Simulation summary

According to GFN1-xTB (tight binding), Al4SbPAs2 (Pm) (-0.75% uniaxial strain along [001]) has a ΔE vs. the undeformed cell of 0.262 meV/atom and an axial stress under uniaxial loading (tensile positive) of -0.536 GPa.
According to PBEsol+U, rhombohedral bismuth ferrite (4.5 GPa) has a net spin moment of 0.00 μB per atom. When BiFeO3 (perovskite) is measured, the saturation moment per atom is 0.01 μB (in a saturating field, 5 K, weak ferromagnetism of canted antiferromagnet, epitaxial film, SQUID magnetometry).
At the CHGNet 0.3.0 (machine-learned potential) level, monoclinic NiAlF5 (C2/m) (+1.6% biaxial strain parallel to (001), zero out-of-plane strain) shows a ΔE vs. the undeformed cell of 4.221 meV/atom and a direction-averaged in-plane stress σip (positive for tension) of 3.427 GPa.
According to AM05, monoclinic TiTa5Ru6 (P2/m) (-3% biaxial strain parallel to (010), zero out-of-plane strain) has a density of states N(E) averaged over approximately EF ± 0.4 eV of 0.579 states/eV per atom.
According to DFT (PBE), monoclinic Pd2GeSi (Pm) has a density of states N(E) averaged over approximately EF ± 0.4 eV of 0.280 states/eV per atom.
At the r2SCAN+rVV10 level, rhombohedral In2SeS (R3m) (4 GPa) shows a calculated smallest valence-to-conduction band gap at the same k-point of 1.090 eV.
According to DFT (PBE), monoclinic LuScSi2O7 (C2) has an effective mass of electrons of 2.28 mₑ.
According to DFT (PBEsol), tetragonal ZrNb2N3 (I4/mmm) has a density of states N(E) averaged over approximately EF ± 0.2 eV of 0.428 states/eV per atom.